DFT results

| compound | symmetry | case | functional | remark | result |
|---|---|---|---|---|---|
| ordered Ga$_{0.25}$Al$_{0.75}$P | No. 215 | substitutional Li on the Ga site (Li$_{Ga}$), chemically ordered alloy, growth conditions giving the lowest formation energy, Δμ(Li) = -1.19 eV, Δμ(Ga) = -0.94 eV with respect to elemental Li and Ga | r2SCAN with HSE06 band edges | an unsure finite-size correction; not checked against measurements | E$_{f}$(q = +4, E$_{F}$ = E$_{VBM}$) 2.43 eV |
| ceria (CeO2) | Fm-3m | Cr on Ce's site, in the growth that favours it most, with chemical potentials relative to the elements of -4.49 eV for Cr and -8.97 eV for Ce | r2SCAN with HSE06 band edges | not checked against measurements | E$_{f}$(q = +2, E$_{F}$ = E$_{VBM}$) -1.49 eV; E$_{f}$(q = +1, E$_{F}$ = E$_{VBM}$) 0.56 eV; E$_{f}$(q = 0, E$_{F}$ = E$_{VBM}$) 2.44 eV; formation energy for E$_{F}$ in the middle of the band gap 2.14 eV |
| alpha-Bi$_{2}$Te$_{3}$ | - | substitutional Sn on the Te site (Sn$_{Te}$), using pure-element chemical potentials, for the 6c site with 3 Bi and 2 Te contacts averaging 3.36 Å | DFT-HSE06 | a lower state may be missing; not checked against measurements | E$_{f}$(q = +4, E$_{F}$ = E$_{VBM}$) 0.22 eV; E$_{f}$(q = -2, E$_{F}$ = E$_{VBM}$) 2.39 eV |
| zircon-type ZrSiO$_{4}$ | - | substitutional Ga on the Si site (Ga$_{Si}$), best-case growth conditions for incorporation, μ_Ga = -3.57 eV and μ_Si = -7.11 eV with the elemental standard states as zero | r2SCAN with HSE06 band edges | not checked against measurements | E$_{f}$(q = +1, E$_{F}$ = E$_{VBM}$) 3.09 eV; E$_{f}$(q = -1, E$_{F}$ = E$_{VBM}$) 3.65 eV; formation energy for E$_{F}$ in the middle of the band gap 0.43 eV |
| WO3 | P21/c | Ir on W's site, in the growth that favours it most, with chemical potentials relative to the elements of -0.66 eV for Ir and -5.96 eV for W | r2SCAN with HSE06 band edges | not checked against measurements | E$_{f}$(q = -3, E$_{F}$ = E$_{VBM}$) 8.51 eV; formation energy for E$_{F}$ in the middle of the band gap 2.31 eV |
| rhombohedral BaTiO3 | R3m | As on O's site, with the pure elements as reservoirs | DFT-HSE06 | an unsure finite-size correction; not checked against measurements | E$_{f}$(q = +7, E$_{F}$ = E$_{VBM}$) -6.11 eV |
| ordered Hf$_{0.5}$Zr$_{0.5}$O$_{2}$ | No. 4 | substitutional Er on the Hf site (Er$_{Hf}$), chemically ordered alloy, growth conditions giving the lowest formation energy, Δμ(Er) = -8.1 eV, Δμ(Hf) = -9.21 eV with respect to elemental Er and Hf | r2SCAN with HSE06 band edges + a polaron self-interaction correction | the guest's 4f shell is frozen; not checked against measurements | E$_{f}$(q = 0, E$_{F}$ = E$_{VBM}$) 1.69 eV |
| ordered In$_{0.5}$Al$_{0.5}$P | No. 115 | Si interstitial defect (Si$_{i}$), chemical potentials referenced to the elemental phases | DFT-HSE06 | a lower state may be missing; not checked against measurements | E$_{f}$(q = -2, E$_{F}$ = E$_{VBM}$) 8.04 eV |
| ordered Mg$_{0.5}$Zn$_{0.5}$O | No. 26 | substitutional F on the O site (F$_{O}$), ordered alloy structure, 2a position with a local environment of 2 Mg and 2 Zn at distances averaging 1.98 Å, growth conditions minimizing the defect formation energy, μ − μ(element) = -4.43 eV for F and -3.28 eV for O | r2SCAN with HSE06 band edges + a hydrogenic model with r2SCAN's band mass | the host itself is unstable; the chemical potentials are unsure; not checked against measurements | E$_{f}$(q = 0, E$_{F}$ = E$_{VBM}$) 1.57 eV |
| ordered In$_{0.25}$Al$_{0.75}$P | No. 215 | substitutional Au on the In site (Au$_{In}$), chemically ordered alloy, growth conditions giving the lowest formation energy, Δμ(Au) = -0.06 eV, Δμ(In) = -0.5 eV with respect to elemental Au and In | r2SCAN with HSE06 band edges | not checked against measurements | E$_{f}$(q = +1, E$_{F}$ = E$_{VBM}$) 1.61 eV; E$_{f}$(q = 0, E$_{F}$ = E$_{VBM}$) 1.97 eV; E$_{f}$(q = -1, E$_{F}$ = E$_{VBM}$) 3.00 eV; E$_{f}$(q = -2, E$_{F}$ = E$_{VBM}$) 4.47 eV; formation energy for E$_{F}$ in the middle of the band gap 1.80 eV |
| 2H-MoTe2 | P63/mmc | Li on Mo's site, in the growth that favours it most, with chemical potentials relative to the elements of -1.77 eV for Li and -0.92 eV for Mo | r2SCAN+rVV10 with HSE06 band edges | not converged with the cell's size; not checked against measurements | E$_{f}$(q = +1, E$_{F}$ = E$_{VBM}$) 3.23 eV |
| α-As$_{2}$Te$_{3}$ | - | Co interstitial defect (Co$_{i}$), at the chemical-potential limit giving the lowest formation energy, Δμ(Co) = -1.19 eV (elemental reference) | r2SCAN+rVV10 with HSE06 band edges | a lower state may be missing; not checked against measurements | E$_{f}$(q = +3, E$_{F}$ = E$_{VBM}$) 1.38 eV; E$_{f}$(q = +2, E$_{F}$ = E$_{VBM}$) 1.49 eV; E$_{f}$(q = 0, E$_{F}$ = E$_{VBM}$) 1.95 eV; E$_{f}$(q = -1, E$_{F}$ = E$_{VBM}$) 2.55 eV |
| ordered AlSb$_{0.5}$As$_{0.5}$ | No. 115 | H interstitial defect (H$_{i}$), alloy with ordered site occupancies, growth conditions best suited to forming the defect, μ_H − μ_H(elemental) = -0.71 eV | r2SCAN+rVV10 with HSE06 band edges | a lower state may be missing; not converged with the cell's size; not checked against measurements | E$_{f}$(q = 0, E$_{F}$ = E$_{VBM}$) 2.05 eV |
| Zn4SeS3 | P-43m | Ir on Zn's site, an ordered alloy, in the growth that favours it most, with chemical potentials relative to the elements of 0 eV for Ir and -1.08 eV for Zn | r2SCAN with HSE06 band edges | an unsure finite-size correction; not checked against measurements | E$_{f}$(q = +3, E$_{F}$ = E$_{VBM}$) 1.18 eV |
| ordered Ga$_{0.5}$Al$_{0.5}$Sb | No. 115 | substitutional Pt on the Ga site (Pt$_{Ga}$), ordered alloy, chemical potentials referenced to the elemental phases | DFT-HSE06 | a lower state may be missing; a hybrid suits this metal reservoir poorly; not checked against measurements | E$_{f}$(q = +1, E$_{F}$ = E$_{VBM}$) 1.26 eV; E$_{f}$(q = 0, E$_{F}$ = E$_{VBM}$) 1.38 eV |
| ordered In$_{0.125}$Al$_{0.875}$N | No. 8 | Pd interstitial defect (Pd$_{i}$), ordered alloy phase, element-referenced palladium chemical potential: -1.53 eV | r2SCAN with HSE06 band edges | a lower state may be missing; not checked against measurements | E$_{f}$(q = +1, E$_{F}$ = E$_{VBM}$) 5.30 eV; E$_{f}$(q = 0, E$_{F}$ = E$_{VBM}$) 6.96 eV; formation energy for E$_{F}$ in the middle of the band gap 6.96 eV |